[HSE06 ΔSCF on r2SCAN geometries] amorphous In-Ga oxide (In:Ga = 1:1), O atom (of those within 4 Å) whose 1s level changes most at an O vacancy (charge +2) (remark: not checked against measurements; a learned potential made the glass; some sites aren't minima in HSE06; some sites include a lasting rearrangement of the glass): scatter (1σ) of the core-level O 1s binding-energy shift (over 38 sites) = 0.51 eV
[LAK ΔSCF on r2SCAN geometries] amorphous In-Ga-Zn-O (In:Ga:Zn = 5:1:3), O atom (of those within 4 Å) whose 1s level changes most at an O vacancy holding one H (charge -1; with two electrons trapped on metals) (remark: not checked against measurements; a learned potential made the glass; most sites may ionize in a larger cell; most sites are probably less stable than at charge +1): scatter (1σ) of the core-level O 1s binding-energy shift (over 18 sites) = 0.43 eV
[LAK ΔSCF on r2SCAN geometries] indium zinc oxide (amorphous, 5 In per 1 Zn), hydroxyl's O at an O vacancy holding two H (charge +2) (remark: a learned potential made the glass; some sites include a lasting rearrangement of the glass): scatter (1σ) of the core-level O 1s binding-energy shift (over 7 sites) = 0.29 eV
[LAK ΔSCF on r2SCAN geometries] gallium zinc oxide (amorphous, 2 Ga per 1 Zn), O atom (of those within 4 Å) whose 1s level changes most at an O vacancy holding one H (charge -1; with two electrons trapped on metals) (remark: not checked against measurements; a learned potential made the glass; some sites may ionize in a larger cell; some sites include a lasting rearrangement of the glass): scatter (1σ) of the core-level O 1s binding-energy shift (over 26 sites) = 0.41 eV
[r2SCAN ΔSCF] amorphous In-Ga-Zn oxide (In:Ga:Zn = 2:1:2), hydroxyl's O at an O vacancy holding two H (charge +2) (remark: a learned potential made the glass; some sites aren't minima in HSE06; some sites include a lasting rearrangement of the glass): scatter (1σ) of the core-level O 1s binding-energy shift (over 7 sites) = 0.30 eV
[r2SCAN ΔSCF] amorphous In-Ga-Zn-O (In:Ga:Zn = 3:1:2), O atom (of those within 4 Å) whose 1s level changes most at interstitial H (charge -1) (remark: not checked against measurements; a learned potential made the glass; some sites aren't minima in HSE06; some sites include a lasting rearrangement of the glass; most sites probably have a lower form): scatter (1σ) of the core-level O 1s binding-energy shift (over 28 sites) = 0.33 eV
[LAK ΔSCF on r2SCAN geometries] gallium zinc oxide (amorphous, 5 Ga per 1 Zn), O atom (of those within 4 Å) whose 1s level changes most at an O vacancy holding one H (charge -1; with two electrons trapped on metals) (remark: not checked against measurements; a learned potential made the glass; some sites include a lasting rearrangement of the glass): scatter (1σ) of the core-level O 1s binding-energy shift (over 27 sites) = 0.48 eV
[r2SCAN ΔSCF] amorphous Ga-Zn oxide (Ga:Zn = 1:1), O atom (of those within 4 Å) whose 1s level changes most at an O vacancy holding one H (charge +1) (remark: not checked against measurements; a learned potential made the glass; some sites include a lasting rearrangement of the glass): scatter (1σ) of the core-level O 1s binding-energy shift (over 24 sites) = 0.33 eV